InSb2O4Br in P4/mmm
functional: DFT (LDA)
theoretical smallest direct gap: 1.698 eV

Ga2In2Se3Te in Cm, #8, +2% isotropic strain within the (100) plane
functional: r²SCAN+D3(BJ)
energy relative to the unstrained cell: 6.555 meV/atom
mean in-plane stress, positive in tension: 1.776 GPa

BiK3Se4 in Cmmm, #65
functional: DFT-r2SCAN
bulk modulus: 24 GPa

CuNi2Pt in P4/mmm, #123
functional: DFT-PBEsol
volume: 11.9 Å³/atom

LuNbO8Zr2 in I-4, #82
functional: mBEEF
theoretical band gap: 3.79 eV

AgGa6Pt in P-6m2, #187
functional: HSE12s+SOC
density of states within about 0.2 eV of the Fermi level: 0.319 states/eV per atom

ScSn4Y2Zr in Cm, #8
functional: PET-MAD-S 1.6 (machine-learned potential)
transverse speed of sound in a polycrystal: 2.697 km/s
elastic Debye temperature: 302.4 K

K2O8PbSe2 in R-3m, #166
functional: DFT (LDA)
volume: 14.4 Å³/atom

ScAsSe3 in P21/m
functional: DFT-HSE06
theoretical smallest direct gap: 1.320 eV

Al2NiTi in P3m1, #156
functional: rSCAN
density of states within about 0.2 eV of the Fermi level: 0.652 states/eV per atom
mean Fermi velocity: 2.495 10⁵ m/s

AlInS3 in R32, #155
functional: DFT-PBEsol
remark: without LO-TO splitting
highest zone-center phonon frequency: 369 cm-1

Hg2AgInSe4 in I-42m
functional: DFT-PBEsol
remark: without LO-TO splitting
highest zone-center phonon frequency: 198 cm-1

CdPbSTe in Cm, #8
functional: DFT-PBEsol
theoretical band gap: 0.00 eV

AgCu in I4_1/amd, #141
functional: r²SCAN+rVV10
density of states within about 0.2 eV of the Fermi level: 0.270 states/eV per atom
mean Fermi velocity: 12.69 10⁵ m/s

Au5InP in P4/mmm, #123
functional: DFT-PBEsol
phonon-limited resistivity at 300 K: 31.5 μΩ cm

CuV3 in Cmmm, #65
functional: DFT-PBEsol
transverse speed of sound in a polycrystal: 2.845 km/s
elastic Debye temperature: 410.9 K